DFT results

| Formula | System | Functional | Remark | Nuclear quadrupole coupling constant C_Q of ¹⁷O [MHz] | Asymmetry parameter η of the electric field gradient tensor |
|---|---|---|---|---|---|
| amorphous In-Ga-Zn oxide (In:Ga:Zn = 1:4:1) | O atom (bonded to 1 In and 3 Ga; 3.32 Å from the defect) at interstitial H (charge +1; as a hydroxyl; nearest metals Zn at 2.5 Å, Ga at 2.5 Å, Ga at 2.6 Å, Zn at 2.6 Å and Ga at 2.7 Å) | r²SCAN | such values missed their lab check; a learned potential made the glass | 4.02 | 0.59 |